Task: estimate the DFT (PBE) result for a (010)-oriented surface of FeB-type ZrSi (9.5 Å thick film) (remark: doubtful).
Answer: density of states within about 0.2 eV of the Fermi energy 0.379 states/eV per atom

Q: What does DFT (r2SCAN) give for a (110)-oriented surface of B20 PtAl (6.9 Å thick film)?
A: The density of states within about 0.2 eV of the Fermi energy is 0.428 states/eV per atom.

Q: What does WC give for a slab model of the (11-20) surface of YB2 (about 10 Å thick, with hafnium in place of the outermost yttrium)?
A: The density of states within about 0.2 eV of the Fermi energy is 0.554 states/eV per atom.

Task: estimate the DFT (LDA) result for CsCl-type VMn.
Answer: density of states within about 0.2 eV of the Fermi energy 0.361 states/eV per atom and Fermi velocity averaged over the Fermi surface 5.326 10⁵ m/s

Q: What does DFT (PBE) give for a (100)-oriented surface of BaZrGe2 (#31) (7.8 Å thick film)?
A: The density of states within about 0.2 eV of the Fermi energy is 0.496 states/eV per atom.

Task: estimate the DFT (r2SCAN) result for a (100)-oriented surface of CoNiSi4 (#59) (5.6 Å thick film).
Answer: density of states within about 0.2 eV of the Fermi energy 0.474 states/eV per atom

Task: estimate the DFT (PBEsol) result for a (110)-oriented surface of α′-CoFe (9.9 Å thick film).
Answer: density of states within about 0.2 eV of the Fermi energy 0.657 states/eV per atom, spin polarization around the Fermi energy -48.56 % and largest single-site spin moment (m_max) 2.832 Bohr magnetons

Q: What does PBE+D3(BJ) give for a 2D slab of NiNb2S5 (#63) (2-layer slab)?
A: The density of states within about 0.2 eV of the Fermi energy is 0.219 states/eV per atom.